| Formula | Symmetry | System | Method | Remark | E_surf [J m⁻²] |
|---|---|---|---|---|---|
| ordered Zr0.5Ti0.5Si | Pmn21, #31 | (100) slab, 7.4 Å film | PET-MAD-S 1.6 (machine-learned potential) | - | 1.98 |
| Co3Fe | Pm-3m, #221 | (111) slab, 8.0 Å film | DFT (LDA) | doubtful: it includes the strain energy of another functional's geometry | 2.74 |